Computed values

We ran DFT-PBEsol on Nb substituting for Zr (site 1 of 2) in HfZr2TiN4 (space group P4mm) (1 in 8) and found that its substitution energy E_sub is 1.3 eV.

We ran DFT-r2SCAN on an oxygen dopant on a sulfur site (O_{S}) (site 1 of 2) in Sc6Ge2PS3 (space group P-1) (on 1 of 9 sublattice sites) and found that its substitution energy E_sub is -0.4 eV.

When a titanium dopant on a hafnium site (Ti_{Hf}) (16-fold site) in HfCr3 (space group C2/m) (on 1 of 9 sublattice sites) is calculated with DFT-PBEsol, the substitution energy E_sub is 0.0 eV.

When Au substituting for Al in Sr2AlNbO6 (space group Fm-3m) (1 in 4) is calculated with DFT-HSE06 (remark: doubtful: it includes the strain energy of another functional's geometry), the substitution energy E_sub is 11.5 eV.

We ran DFT (LDA) on a rhenium dopant on a tellurium site (Re_{Te}) (3-fold site) in GeAs2Te4 (space group R-3m) (on 1 of 16 sublattice sites) (remark: doubtful: it includes the strain energy of another functional's geometry) and found that its substitution energy E_sub is 1.7 eV.

We ran r2SCAN+D3(BJ) on Ge substituting for As in AsSBr (space group P21/m) (1 in 8) (remark: doubtful: a missing or small moment may come from starting with too little spin, or none) and found that its substitution energy E_sub is 0.1 eV.

When a calcium dopant on a strontium site (Ca_{Sr}) in Sr2Cu4GeAs3 (space group C222) (on 1 of 6 sublattice sites) is calculated with DFT-HSE06 (remark: doubtful: it includes the strain energy of another functional's geometry), the substitution energy E_sub is 0.1 eV.

When W substituting for Mo in Ta3Mo2Rh (space group P4/mmm) (1 in 8) is calculated with SCAN (remark: doubtful: it includes the strain energy of another functional's geometry), the substitution energy E_sub is 0.3 eV.

When Te substituting for Cl in Cs4HClBr2 (space group P2/m) (1 in 4) is calculated with DFT-r2SCAN, the substitution energy E_sub is 3.6 eV.

We ran PET-MAD-S 1.6 (machine-learned potential) on a tin dopant on a germanium site (Sn_{Ge}) in MgYGe (space group I4/mmm) (on 1 of 10 sublattice sites) and found that its substitution energy E_sub is 0.4 eV.

When Co substituting for Nb in NbS (space group P3m1) (1 in 18) is calculated with BEEF-vdW (remark: doubtful: it includes the strain energy of another functional's geometry), the substitution energy E_sub is 0.9 eV.

When a titanium dopant on a silicon site (Ti_{Si}) in A15 Mo3Si (on 1 of 8 sublattice sites) is calculated with TM (remark: doubtful: it includes the strain energy of another functional's geometry), the substitution energy E_sub is 1.5 eV.